Computed values

According to r²SCAN+rVV10, Al2WSi2O3N4 (space group P3m1) (temperature: 300) has a mean κ_lat at 300 K with no phonon–isotope scattering (r2SCAN phonon BTE) of 76.95 W m-1 K-1, a four-phonon scattering fraction for heat-carrying modes at 300 K from the Boltzmann transport equation with r2SCAN of 4.9 % and a κ-weighted median phonon MFP (r2SCAN, BTE, 300 K) of 125.9 nm.
According to DFT (r2SCAN), the copper titanium tantalum oxide Cu3TiTa3O11 (space group C2221, orthorhombic) (temperature: 300) has a mean κ_lat at 300 K with no phonon–isotope scattering (r2SCAN phonon BTE) of 2.32 W m-1 K-1, a four-phonon scattering fraction for heat-carrying modes at 300 K from the Boltzmann transport equation with r2SCAN of 13.4 % and a κ-weighted median phonon MFP (r2SCAN, BTE, 300 K) of 6.4 nm.
At the DFT (r2SCAN) level, HgZnBe2S4 (space group I-42m) (temperature: 300) shows a mean κ_lat at 300 K with no phonon–isotope scattering (r2SCAN phonon BTE) of 6.50 W m-1 K-1, a four-phonon scattering fraction for heat-carrying modes at 300 K from the Boltzmann transport equation with r2SCAN of 13.9 % and a κ-weighted median phonon MFP (r2SCAN, BTE, 300 K) of 42.6 nm.
At the r²SCAN+rVV10 level, ordered WSe1.5S0.5 (space group P-6m2, hexagonal) (temperature: 300) shows a mean κ_lat at 300 K with no phonon–isotope scattering (r2SCAN phonon BTE) of 62.31 W m-1 K-1, a four-phonon scattering fraction for heat-carrying modes at 300 K from the Boltzmann transport equation with r2SCAN of 3.0 % and a κ-weighted median phonon MFP (r2SCAN, BTE, 300 K) of 234.4 nm.
At the DFT (r2SCAN) level, the zinc beryllium oxide ZnBe15O16 (space group R3m, rhombohedral) (temperature: 300) shows a mean κ_lat at 300 K with no phonon–isotope scattering (r2SCAN phonon BTE) of 142.23 W m-1 K-1, a four-phonon scattering fraction for heat-carrying modes at 300 K from the Boltzmann transport equation with r2SCAN of 4.3 % and a κ-weighted median phonon MFP (r2SCAN, BTE, 300 K) of 63.0 nm.
According to DFT (r2SCAN), delafossite copper scandium oxide (space group R-3m, rhombohedral) (temperature: 300) has a mean κ_lat at 300 K with no phonon–isotope scattering (r2SCAN phonon BTE) of 22.99 W m-1 K-1, a four-phonon scattering fraction for heat-carrying modes at 300 K from the Boltzmann transport equation with r2SCAN of 18.5 %, a κ-weighted median phonon MFP (r2SCAN, BTE, 300 K) of 83.1 nm, a κph,a (300 K, r2SCAN BTE) of 18.99 W m-1 K-1 and a b-axis lattice thermal conductivity at 300 K from the Boltzmann transport equation with r2SCAN of 18.99 W m-1 K-1.
At the DFT (r2SCAN) level, Li6Hf2Zr5TiNi8In6Pb2 (space group Cm) (remark: without scattering by electrons) shows a mean κ_lat at 300 K with no phonon–isotope scattering (r2SCAN phonon BTE) of 0.84 W m-1 K-1.
According to DFT (r2SCAN), ordered Mg0.7Zn0.3F2 (space group Pmn21, orthorhombic) (temperature: 300) has a mean κ_lat at 300 K with no phonon–isotope scattering (r2SCAN phonon BTE) of 9.55 W m-1 K-1, a four-phonon scattering fraction for heat-carrying modes at 300 K from the Boltzmann transport equation with r2SCAN of 9.0 % and a κ-weighted median phonon MFP (r2SCAN, BTE, 300 K) of 12.1 nm.
According to r²SCAN+rVV10, Be5Se4S (space group R3m) (temperature: 300) has a mean κ_lat at 300 K with no phonon–isotope scattering (r2SCAN phonon BTE) of 110.53 W m-1 K-1, a four-phonon scattering fraction for heat-carrying modes at 300 K from the Boltzmann transport equation with r2SCAN of 6.6 %, a κ-weighted median phonon MFP (r2SCAN, BTE, 300 K) of 129.0 nm and an increase in lattice thermal conductivity on isotopic purification at 300 K (dispersion-corrected r2SCAN) of 80.6 %.
At the DFT (r2SCAN) level, Tl2In4Ga4Te19 (space group P-4) (temperature: 300) shows a mean κ_lat at 300 K with no phonon–isotope scattering (r2SCAN phonon BTE) of 0.43 W m-1 K-1, a four-phonon scattering fraction for heat-carrying modes at 300 K from the Boltzmann transport equation with r2SCAN of 20.0 % and a κ-weighted median phonon MFP (r2SCAN, BTE, 300 K) of 17.9 nm.
According to r²SCAN+rVV10, tungsten sulfoselenide (space group P-3m1, trigonal) (temperature: 300) has a mean κ_lat at 300 K with no phonon–isotope scattering (r2SCAN phonon BTE) of 88.70 W m-1 K-1, a four-phonon scattering fraction for heat-carrying modes at 300 K from the Boltzmann transport equation with r2SCAN of 4.4 % and a κ-weighted median phonon MFP (r2SCAN, BTE, 300 K) of 285.4 nm.
According to r²SCAN+rVV10, AsO3Sc (space group R-3, rhombohedral) (temperature: 300) has a mean κ_lat at 300 K with no phonon–isotope scattering (r2SCAN phonon BTE) of 15.61 W m-1 K-1, a four-phonon scattering fraction for heat-carrying modes at 300 K from the Boltzmann transport equation with r2SCAN of 3.5 % and a κ-weighted median phonon MFP (r2SCAN, BTE, 300 K) of 77.5 nm.